Calculated properties

When the point defect Te(P) in Ba5P2Sb (Fmmm) (on 1 of 8 sublattice sites) is calculated with r²SCAN, the DOS within ~0.4 eV of EF is 0.579 states/eV per atom.
When the point defect Cd(Ta) in C15 TaV2 (on 1 of 8 sublattice sites) is calculated with optB88-vdW, the DOS within ~0.4 eV of EF is 1.031 states/eV per atom.
We ran r²SCAN on Cd substituting for Ca in SrCaAg3 (Cmcm) (1 in 6) and found that its DOS within ~0.4 eV of EF is 0.421 states/eV per atom.
We ran HSE on Hf substituting for Ta (4-fold site) in Ta5B2P (Fmmm) (1 in 20) and found that its DOS within ~0.4 eV of EF is 0.151 states/eV per atom.
When AlPd4Sr2Zn3 (P-4m2) is calculated with MS-PBEl, the DOS within ~0.4 eV of EF is 0.396 states/eV per atom.
When InNTi2 MAX phase is calculated with LDA, the DOS within ~0.4 eV of EF is 0.530 states/eV per atom.
We ran optB88-vdW on Y2IrRh3Ge4 (C222) and found that its DOS within ~0.4 eV of EF is 0.468 states/eV per atom.
We ran GGA-PBEsol on Mn substituting for Ti (5-fold site) in Ti2Ge (P4/nmm) (1 in 16) and found that its DOS within ~0.4 eV of EF is 0.908 states/eV per atom, its spin polarization around the Fermi energy is 1.57 %, its net magnetic moment of the simulation cell (spin only) is 3.294 Bohr magnetons and its largest on-site spin moment is 2.984 Bohr magnetons.